{"compound": "silicon oxycarbide (amorphous, 9 at% C, 0 at% H, model formula Si42C10O64)", "system": "reaction Si-O + CH3OH → Si-OCH3 + H-O of one molecule with one Si-O bond, at a typical Si–O–Si linkage of 134°, breaking bond 1.63 Å, target Si bonded to 4 O, leaving O to 2 Si", "method": "r²SCAN+rVV10", "remark": "barely checked against measurements; the glass is a bond-switching model; probably about 0.2 eV too low, to judge by coupled cluster on molecules", "energy of the activated complex relative to the free gas and the bare glass [eV]": 1.33, "ETS − E(lowest state of the molecule beside the bond) [eV]": 2.01}